DFT results

When trigonal ordered In$_{0.5}$Ga$_{0.5}$Se (P3m1, trigonal) is calculated with DFT-LDA (remark: doubtful: the gap is so narrow that the bands may be inverted), the hole mass (harmonic mean over directions) is 0.104 m_e. When monoclinic C$_2$ClFLa$_2$N$_4$ (Pm, monoclinic) is calculated with AM05, the hole mass (harmonic mean over directions) is 3.572 m_e. We ran rVV10 on a freestanding sheet of orthorhombic ordered GaTe$_{0.5}$Se$_{0.5}$ (Pnma, orthorhombic) (layer count 2) and found that its hole mass (harmonic mean over directions) is 1.396 m_e. When monoclinic ordered GeTe$_{0.5}$S$_{1.5}$ (C2, monoclinic) is calculated with HSE06 hybrid DFT (remark: doubtful), the hole mass (harmonic mean over directions) is 1.521 m_e. We ran DFT (PBEsol) on K8Na3LiP4 (Imm2) and found that its hole mass (harmonic mean over directions) is 0.913 m_e and its energy of mixing from K2NaP and K2LiP in the P63/mmc structure is 5.485 meV/atom. When a freestanding sheet of monoclinic ordered GaTe$_{0.5}$S$_{0.5}$ (C2/m, monoclinic) (1L) is calculated with HSE06+D3 (remark: doubtful), the hole mass (harmonic mean over directions) is 3.181 m_e. We ran DFT (PBEsol) on orthorhombic O$_3$SrZr (Pnma, orthorhombic) (remark: doubtful) and found that its hole mass (harmonic mean over directions) is 3.627 m_e. When monoclinic ordered Al$_{0.25}$Ga$_{0.75}$P$_{0.5}$Sb$_{0.5}$ (Pm, monoclinic) is calculated with r2SCAN meta-GGA (remark: doubtful: the gap is so narrow that the bands may be inverted), the hole mass (harmonic mean over directions) is 0.144 m_e. When monoclinic CdGa$_4$P$_4$S (Cm, monoclinic) is calculated with r2SCAN meta-GGA, the hole mass (harmonic mean over directions) is 0.263 m_e. When monoclinic ordered Hf$_{1.5}$Zr$_{0.5}$Pt$_2$GaBi (C2, monoclinic) is calculated with r2SCAN+D3(BJ)-ATM, the hole mass (harmonic mean over directions) is 0.370 m_e and the energy of mixing from Zr2Pt2GaBi and Hf2Pt2GaBi in the I-42d structure is -0.365 meV/atom. We ran DFT (PBEsol) on orthorhombic AgS$_2$Sb (Pnma, orthorhombic) and found that its hole mass (harmonic mean over directions) is 1.643 m_e. We ran EV93 on monoclinic CdCl$_8$HgK$_2$Pd (Cm, monoclinic) (remark: doubtful) and found that its hole mass (harmonic mean over directions) is 7.462 m_e. We ran r2SCAN meta-GGA on monoclinic BeCdHgTe$_3$ (Cm, monoclinic) and found that its hole mass (harmonic mean over directions) is 0.212 m_e. When a sheet of Bi5SbS3Te6 (Cm) (1 layer) is calculated with r2SCAN+D3(BJ), the hole mass (harmonic mean over directions) is 0.372 m_e. When Ac2SiBr2 (P-3m1) is calculated with N12 (remark: doubtful), the hole mass (harmonic mean over directions) is 0.729 m_e. When tetragonal Cl$_4$I$_2$K$_2$Mn (I4/mmm, tetragonal) is calculated with N12, the hole mass (harmonic mean over directions) is 1.544 m_e and the largest spin moment on one atom is 2.800 μB. We ran r2SCAN meta-GGA on triclinic ordered BeSn$_{0.5}$Si$_{0.5}$SbAs (P1, triclinic) and found that its hole mass (harmonic mean over directions) is 0.171 m_e, its shear modulus (Hill average) is 44.86 GPa, its Young's modulus (Hill average) is 109.4 GPa, its energy of mixing from Be2SnSiAs4 and Be2SnSiSb4 in the I-4 structure is 19.35 meV/atom, its Poisson's ratio (Hill average) is 0.219 and its longitudinal speed of sound in a polycrystal is 5.017 km/s. We ran DFT (PBEsol) on cubic Ga$_2$O$_4$Sr (Fd$\bar{3}$m, cubic) and found that its hole mass (harmonic mean over directions) is 2.638 m_e, its shear modulus (Hill average) is 27.13 GPa, its Young's modulus (Hill average) is 76.65 GPa, its elastic constant C11 is 156.1 GPa, its elastic constant C12 is 141.3 GPa and its elastic constant C44 is 59.64 GPa. When a freestanding sheet of rhombohedral C$_2$F$_6$O$_6$S$_2$Zn (R$\bar{3}$, rhombohedral) (1L) is calculated with rVV10 (remark: doubtful), the hole mass (harmonic mean over directions) is 1.940 m_e. When a freestanding sheet of 2H-MoSSe (layer count 2) is calculated with r2SCAN+D3(BJ), the hole mass (harmonic mean over directions) is 1.264 m_e. When monoclinic ordered InSbSe$_{0.25}$S$_{0.75}$ (Cm, monoclinic) is calculated with rev-vdW-DF2, the hole mass (harmonic mean over directions) is 0.599 m_e and the energy of mixing from InSbSe and InSbS in the Pm structure is -1.388 meV/atom. When monoclinic ordered Li$_2$Si$_{0.5}$Ge$_{0.5}$S$_3$ (Cm, monoclinic) is calculated with N12, the hole mass (harmonic mean over directions) is 1.091 m_e and the median energy of the optical transitions is 6.916 eV. When Ba2Sr2Se3Te (Pmmm) is calculated with r2SCAN meta-GGA, the hole mass (harmonic mean over directions) is 0.477 m_e, the shear modulus (Hill average) is 23.79 GPa, the Young's modulus (Hill average) is 59.19 GPa, the energy of mixing from Ba4Se3Te and Sr4Se3Te in the Pmmm structure is 34.65 meV/atom, the Poisson's ratio (Hill average) is 0.244 and the longitudinal speed of sound in a polycrystal is 3.861 km/s. We ran DFT-LDA on a freestanding sheet of monoclinic ClGa (C2/m, monoclinic) (layer count 2) and found that its hole mass (harmonic mean over directions) is 0.101 m_e.